Calculated properties

## heazlewoodite (trinickel disulphide), (0001)-oriented surface, t_film = 14.0 Å
DFT-PBEsol results
mean distance to the nearest neighbour: 2.199 Å
distance between the film's outermost nuclei: 12.90 Å
shortest distance between two atoms: 2.150 Å

## GaAlNP (Cm, monoclinic), (010)-oriented surface, t_film = 5.2 Å
DFT-PBEsol results
mean distance to the nearest neighbour: 1.988 Å
distance between the film's outermost nuclei: 4.332 Å
shortest distance between two atoms: 1.824 Å

## Co2NiSi6 (P-3m1, trigonal), (10-10)-oriented surface, t_film = 6.5 Å
DFT (LDA) results
mean distance to the nearest neighbour: 2.255 Å
distance between the film's outermost nuclei: 5.287 Å
shortest distance between two atoms: 2.240 Å

## cristobalite silicon(IV) oxide (P4_12_12, tetragonal), (001)-oriented surface, t_film = 8.8 Å
DFT-PBEsol results
mean distance to the nearest neighbour: 1.602 Å
distance between the film's outermost nuclei: 7.872 Å
shortest distance between two atoms: 1.529 Å